compound; space group; system; theory; remark; result
ordered Cd0.5Zn0.5S(100) surface; Pmn21; slab thickness = 3.9 Å; DFT (r2SCAN); -; surface energy 0.37 J/m²
Li12BiSb3; Imm2; -; DFT (PBEsol); -; volume 19.6 Å³ per atom
Ag3Al5; P1; V_Al^{0} center (site 5 of 5), 32-atom supercell; DFT (LDA); -; density of states within about 0.4 eV of the Fermi level 0.339 states/eV per atom
Hf4NiSn(101) surface; P4/mcc; slab thickness = 6.3 Å; hybrid DFT (HSE06); -; work function 3.83 eV
TiNbV4; F-43m; neutral vanadium-on-Ti antisite, 24-atom supercell; BEEF-vdW; -; density of states within about 0.4 eV of the Fermi level 1.621 states/eV per atom
Cu2InAlS4(100) surface; I-42m; slab thickness = 8.1 Å; hybrid DFT (HSE06); -; ionization potential 5.43 eV
ZrTaSi(100) surface; P4/nmm; slab thickness = 5.7 Å; optB88-vdW; -; density of states within about 0.2 eV of the Fermi level 1.152 states/eV per atom
ordered Ta0.75Nb0.25Co3; P-6m2; V_Ta^{0} center (site 2 of 2), 48-atom supercell; PBEsol+DMFT; doubtful: the result may have an error that comes from the set-up or the analysis; largest instantaneous moment of a d shell 1.735 μB